Calculated properties

* wurtzite AlN [P63mc], Hf on Al's site next to Zr on Al's site, charge +1, spin 1/2, about C1 symmetry, nucleus: Al with 4 N at 1.86 to 1.90 Å, 5.4 Å from the atom with the most spin: HSE06 (remark: the isotropic part lacks core polarization) isotropic ²⁷Al hyperfine coupling a 15.9 MHz, axial ²⁷Al hyperfine coupling b (A∥ = a + 2b) 0.84 MHz
* theta-Al2O3, vacancy–N defect pair (V_Al–N_O), charge -2, spin 1, on the Al site with 4 O at a mean 1.77 Å and the O site with 3 Al at a mean 1.83 Å, about Cs symmetry, nucleus: Al with 4 O at 1.75 to 1.81 Å, 4.05 Å from the atom with the most spin: r2SCAN on HSE06 geometries (remark: the isotropic part lacks core polarization) isotropic ²⁷Al hyperfine coupling a 5.82 MHz, axial ²⁷Al hyperfine coupling b (A∥ = a + 2b) 0.79 MHz